Simulation summary

At the ωB97M-V//ωB97X-D3(BJ) level, gaseous GaCl3(AsH3) (name: (arsine)trichlorogallium) shows a Ga 4s share of the extra electron's orbital in the fragmented anion of 36 %, a Cl 3p share of the extra electron's orbital in the fragmented anion of 34 %, a Ga 4p share of the extra electron's orbital in the fragmented anion of 23 %, a share of the extra electron's orbital in the fragmented anion that lies outside the free atoms' occupied shells of 6 % and a root-mean-square radius of the extra electron's orbital in the fragmented anion of 2.0 Å.
At the ωB97M-V//ωB97X-D3(BJ) level, gaseous GaF3(NHMe2) (name: (dimethylamine)trifluorogallium) shows a Ga 4s share of the extra electron's orbital in the fragmented anion of 45 %, a Ga 4p share of the extra electron's orbital in the fragmented anion of 24 %, a F 2p share of the extra electron's orbital in the fragmented anion of 23 %, a share of the extra electron's orbital in the fragmented anion that lies outside the free atoms' occupied shells of 6 % and a root-mean-square radius of the extra electron's orbital in the fragmented anion of 1.7 Å.
According to ωB97M-V//ωB97X-D3(BJ), gaseous GaCl3(SMe2) (name: trichloro(dimethyl sulfide)gallium) has a Ga 4s share of the extra electron's orbital in the fragmented anion of 36 %, a Cl 3p share of the extra electron's orbital in the fragmented anion of 34 %, a Ga 4p share of the extra electron's orbital in the fragmented anion of 23 %, a share of the extra electron's orbital in the fragmented anion that lies outside the free atoms' occupied shells of 6 % and a root-mean-square radius of the extra electron's orbital in the fragmented anion of 2.0 Å.